Calculated properties

Si (space group Fd-3m), substitutional B on the Si site at a perfect 60° dislocation, Burgers vector 1/2⟨110⟩, line along ⟨110⟩, glide plane (111), core structure: glide set, with a 5/7 ring and its core atoms paired along the line, one defect per 15.4 Å of line | HSE06 on r2SCAN geometries (remark: not checked against measurements) | most stable charge state (at the core, Fermi level at mid-gap) -1 e | most stable charge state (in the bulk, Fermi level at mid-gap) -1 e